Simulation summary

compound, symmetry, system, method, remark, result
MgSiAsP, I2₁2₁2₁, -, GGA-PBEsol, -, longitudinal sound velocity v_l (polycrystalline) 6.002 km s⁻¹; polycrystalline shear wave velocity 3.133 km s⁻¹; Debye temperature from elastic constants 372.6 K
CdZnMg₂S₄, I4̄, -, GGA-PBEsol, -, theoretical band gap E_g 2.4 eV
Er2Ni2Sn, Immm, -, HSE, not the ground state, magnetic moment 1.3 Bohr magnetons per atom
Al₂Sr₃As₄, C2/c, +0.75% (100) biaxial strain, r²SCAN, without LO-TO splitting, ω_max(Γ) 343 cm^-1